Calculated properties

[DFT-r2SCAN] SrIrPdGaSn [P4/nmm]: unscreened intraband plasma energy = 4.22 eV, smallest eigenvalue of the unscreened plasma frequency tensor = 3.50 eV, first (lowest) plasmon energy = 12.71 eV, plasmonic FOM (−Re ε/Im ε) at 633 nm = 0.36, solar absorptance of an opaque sample = 37 %, luminous transmittance T_lum for a 10 nm thin film = 33 %
[DFT-r2SCAN] V3WFe2 [P4/mmm]: unscreened intraband plasma energy = 5.04 eV, first (lowest) plasmon energy = 15.36 eV, solar absorptance of an opaque sample = 39 %, luminous transmittance T_lum for a 10 nm thin film = 17 %, width of the hyperbolic region = 0.00 eV, mean imaginary part of the interband dielectric function from 800 to 2500 nm = 37
[DFT-r2SCAN] Zr2CuSb3 [P-4m2]: unscreened intraband plasma energy = 3.58 eV, smallest eigenvalue of the unscreened plasma frequency tensor = 1.79 eV, first (lowest) plasmon energy = 16.81 eV, solar absorptance of an opaque sample = 49 %, luminous transmittance T_lum for a 10 nm thin film = 31 %, width of the hyperbolic region = 0.06 eV
[DFT-r2SCAN] Sc6Ru5Sb [Immm]: unscreened intraband plasma energy = 3.96 eV, smallest eigenvalue of the unscreened plasma frequency tensor = 2.61 eV, first (lowest) plasmon energy = 12.85 eV, solar absorptance of an opaque sample = 44 %, luminous transmittance T_lum for a 10 nm thin film = 30 %, width of the hyperbolic region = 0.00 eV
[DFT-r2SCAN] MgGa2Sn2 [P4/mbm]: unscreened intraband plasma energy = 7.44 eV, smallest eigenvalue of the unscreened plasma frequency tensor = 6.86 eV, first (lowest) plasmon energy = 13.36 eV, plasmonic FOM (−Re ε/Im ε) at 633 nm = 1.2, solar absorptance of an opaque sample = 15 %, luminous transmittance T_lum for a 10 nm thin film = 10 %
[DFT-r2SCAN] In5S8 [F-43m]: unscreened intraband plasma energy = 1.02 eV, first (lowest) plasmon energy = 0.83 eV, extent of the optically clear region above the plasmon energy = 0.00 eV, solar absorptance of an opaque sample = 80 %, luminous transmittance T_lum for a 10 nm thin film = 83 %, mean imaginary part of the interband dielectric function from 800 to 2500 nm = 2.2
[DFT-r2SCAN] Y2TaRu5Si2 [P4/mbm]: unscreened intraband plasma energy = 2.55 eV, smallest eigenvalue of the unscreened plasma frequency tensor = 2.36 eV, first (lowest) plasmon energy = 19.78 eV, solar absorptance of an opaque sample = 51 %, luminous transmittance T_lum for a 10 nm thin film = 20 %, width of the hyperbolic region = 0.00 eV
[DFT-r2SCAN] CoNi3 [I4/mmm]: unscreened intraband plasma energy = 6.86 eV, smallest eigenvalue of the unscreened plasma frequency tensor = 6.53 eV, first (lowest) plasmon energy = 11.62 eV, plasmonic FOM (−Re ε/Im ε) at 633 nm = 0.45, solar absorptance of an opaque sample = 28 %, luminous transmittance T_lum for a 10 nm thin film = 17 %
[DFT-r2SCAN] B2 RuAl [Pm-3m]: unscreened intraband plasma energy = 8.02 eV, plasmonic FOM (−Re ε/Im ε) at 633 nm = 1.7, solar absorptance of an opaque sample = 30 %, luminous transmittance T_lum for a 10 nm thin film = 67 %, mean imaginary part of the interband dielectric function from 800 to 2500 nm = 2.4
[DFT-r2SCAN] La2Ni2Al [C2/c]: unscreened intraband plasma energy = 2.61 eV, smallest eigenvalue of the unscreened plasma frequency tensor = 2.50 eV, first (lowest) plasmon energy = 12.33 eV, plasmonic FOM (−Re ε/Im ε) at 633 nm = 0.10, solar absorptance of an opaque sample = 39 %, luminous transmittance T_lum for a 10 nm thin film = 21 %
[DFT-r2SCAN] BaMg3Ir [Pm-3m]: unscreened intraband plasma energy = 4.26 eV, first (lowest) plasmon energy = 9.61 eV, solar absorptance of an opaque sample = 54 %, luminous transmittance T_lum for a 10 nm thin film = 32 %, mean imaginary part of the interband dielectric function from 800 to 2500 nm = 4.0
[DFT-r2SCAN] La2Pd3Zn4In [P-4m2]: unscreened intraband plasma energy = 4.43 eV, smallest eigenvalue of the unscreened plasma frequency tensor = 3.12 eV, first (lowest) plasmon energy = 12.08 eV, plasmonic FOM (−Re ε/Im ε) at 633 nm = 0.63, solar absorptance of an opaque sample = 33 %, luminous transmittance T_lum for a 10 nm thin film = 34 %
[DFT-r2SCAN] HfPd9Cu2 [P4/mmm]: unscreened intraband plasma energy = 3.82 eV, plasmonic FOM (−Re ε/Im ε) at 633 nm = 0.29, solar absorptance of an opaque sample = 35 %, luminous transmittance T_lum for a 10 nm thin film = 23 %, width of the hyperbolic region = 0.00 eV, mean imaginary part of the interband dielectric function from 800 to 2500 nm = 54
[DFT-r2SCAN] CaMoRuP2 [I-4m2]: unscreened intraband plasma energy = 3.10 eV, smallest eigenvalue of the unscreened plasma frequency tensor = 1.68 eV, first (lowest) plasmon energy = 19.82 eV, solar absorptance of an opaque sample = 51 %, luminous transmittance T_lum for a 10 nm thin film = 36 %, width of the hyperbolic region = 0.00 eV
[DFT-r2SCAN] ZrNbGe [I4/mmm]: unscreened intraband plasma energy = 4.45 eV, smallest eigenvalue of the unscreened plasma frequency tensor = 3.53 eV, first (lowest) plasmon energy = 18.38 eV, solar absorptance of an opaque sample = 42 %, luminous transmittance T_lum for a 10 nm thin film = 21 %, width of the hyperbolic region = 0.00 eV
[DFT-r2SCAN] BaSr2LaIn4 [R-3m]: unscreened intraband plasma energy = 3.79 eV, first (lowest) plasmon energy = 9.91 eV, plasmonic FOM (−Re ε/Im ε) at 633 nm = 0.43, solar absorptance of an opaque sample = 38 %, luminous transmittance T_lum for a 10 nm thin film = 28 %, width of the hyperbolic region = 0.00 eV
[r2SCAN+rVV10] AuAlTe [C2/m]: unscreened intraband plasma energy = 1.55 eV, smallest eigenvalue of the unscreened plasma frequency tensor = 1.30 eV, first (lowest) plasmon energy = 15.81 eV, solar absorptance of an opaque sample = 57 %, luminous transmittance T_lum for a 10 nm thin film = 35 %, width of the hyperbolic region = 0.00 eV
[DFT-r2SCAN] LaCu2Ag [R-3m]: unscreened intraband plasma energy = 4.53 eV, smallest eigenvalue of the unscreened plasma frequency tensor = 2.95 eV, first (lowest) plasmon energy = 9.94 eV, plasmonic FOM (−Re ε/Im ε) at 633 nm = 0.43, solar absorptance of an opaque sample = 39 %, luminous transmittance T_lum for a 10 nm thin film = 38 %
[DFT-r2SCAN] Mg5PdSn [P4/mmm]: unscreened intraband plasma energy = 5.26 eV, smallest eigenvalue of the unscreened plasma frequency tensor = 5.11 eV, first (lowest) plasmon energy = 12.30 eV, plasmonic FOM (−Re ε/Im ε) at 633 nm = 0.00, solar absorptance of an opaque sample = 37 %, luminous transmittance T_lum for a 10 nm thin film = 22 %
[DFT-r2SCAN] Tl5Cu14Se10 [C2/m]: unscreened intraband plasma energy = 1.18 eV, smallest eigenvalue of the unscreened plasma frequency tensor = 0.56 eV, first (lowest) plasmon energy = 12.97 eV, solar absorptance of an opaque sample = 65 %, luminous transmittance T_lum for a 10 nm thin film = 38 %, width of the hyperbolic region = 0.18 eV
[DFT-r2SCAN] CuZn [Pnma]: unscreened intraband plasma energy = 9.01 eV, smallest eigenvalue of the unscreened plasma frequency tensor = 8.60 eV, first (lowest) plasmon energy = 12.18 eV, plasmonic FOM (−Re ε/Im ε) at 633 nm = 3.6, solar absorptance of an opaque sample = 18 %, luminous transmittance T_lum for a 10 nm thin film = 48 %
[DFT-r2SCAN] HfCo6P4 [P-6m2]: unscreened intraband plasma energy = 2.22 eV, smallest eigenvalue of the unscreened plasma frequency tensor = 2.00 eV, first (lowest) plasmon energy = 22.22 eV, solar absorptance of an opaque sample = 49 %, luminous transmittance T_lum for a 10 nm thin film = 22 %, width of the hyperbolic region = 0.00 eV
[DFT-r2SCAN] CaZrPd6 [P4/mmm]: unscreened intraband plasma energy = 4.02 eV, smallest eigenvalue of the unscreened plasma frequency tensor = 3.97 eV, first (lowest) plasmon energy = 9.27 eV, solar absorptance of an opaque sample = 47 %, luminous transmittance T_lum for a 10 nm thin film = 11 %, width of the hyperbolic region = 0.00 eV
[r2SCAN+rVV10] Ca5Sb3O [I4/mcm]: unscreened intraband plasma energy = 2.21 eV, smallest eigenvalue of the unscreened plasma frequency tensor = 0.20 eV, first (lowest) plasmon energy = 0.88 eV, extent of the optically clear region above the plasmon energy = 0.13 eV, solar absorptance of an opaque sample = 69 %, luminous transmittance T_lum for a 10 nm thin film = 63 %